According to r2SCAN+rVV10, ordered Mg0.5Cd0.25Zn0.25Se [I-42m] (at 300 kelvin) has a cubic-to-harmonic force ratio in percent at classical thermal displacements of 22, a % of heat-carrying phonon scattering from 4ph processes of 17 and an off-diagonal contribution to lattice thermal conductivity in percent of 1. According to HSE06 + spin-orbit coupling, negative charge carriers (e⁻) in Li6Nb2O7 [P-1] has a Seebeck coefficient (1e+18 cm⁻³ doping, 900 K) of -637 μV/K, a Seebeck coefficient (1e+19 cm⁻³ doping, 900 K) of -460 μV/K, a Seebeck coefficient (1e+20 cm⁻³ doping, 900 K) of -268 μV/K and a Seebeck coefficient (1e+21 cm⁻³ doping, 900 K) of -116 μV/K. As measured, Al2SiO5 (Pnma) has a bulk modulus of 171.4 GPa (sillimanite). According to DFT-r2SCAN, sillimanite (Al2SiO5) [Pnma] has a wavenumber shift per unit pressure of the highest-lying mode of 4.0 cm-1/GPa, a Grüneisen parameter γi of the highest-wavenumber mode of 0.58, a minimum mode Grüneisen parameter γ_min (ω ≥ 50 cm-1) of -1.24 and a bulk modulus B of 169 GPa. At the r2SCAN + spin-orbit coupling level, negative charge carriers (e⁻) in ordered ZnSn0.5Si0.5As2 [I-42m] (remark: The undoped crystal's own electrons and holes change the coefficient by 10 μV/K or more up to 10¹⁸ per cm³ at 600 K and up to 10¹⁹ at 900 K, and the second set's often at heavier doping and lower temperature too. Those values hang on the gap, and on giving electrons and holes the same relaxation time. r2SCAN usually makes a gap too narrow. HSE06 gives these bands a gap of 0.69 eV) shows a maximum PF/τ at room temperature of 4.4 ×10¹⁰ W/(m K² s), a maximum PF/τ at 600 K of 17 ×10¹⁰ W/(m K² s) and a maximum PF/τ at 900 K of 38 ×10¹⁰ W/(m K² s). According to r2SCAN+rVV10, Al2Se3 [Imm2] (at 300 kelvin) has a cubic-to-harmonic force ratio in percent at classical thermal displacements of 17, a % of heat-carrying phonon scattering from 4ph processes of 13 and an off-diagonal contribution to lattice thermal conductivity in percent of 1. According to DFT-r2SCAN, Sr2CuZn2P3 [P63/mmc] (at 300 kelvin) has a phonon frequency at which cumulative κ_lat reaches 50% of the total of 69 cm⁻¹ and a phonon frequency at which cumulative κ_lat reaches 90% of the total of 113 cm⁻¹. Experimentally, CdS (wurtzite, P63mc) has a static permittivity of 10 (300 K). According to r2SCAN and r2SCAN+rVV10, CdS [P63mc] has a static k value of 8.8. At the r2SCAN and HSE06 level, BiCuF6 [R-3] shows a wavenumber ν̃ of the most intense IR line of 422 cm⁻¹, an absolute infrared intensity of the most intense band of 1805 km/mol, a ΣI_IR of 3963 km/mol and a frequency of the highest polar LO mode of 565 cm⁻¹.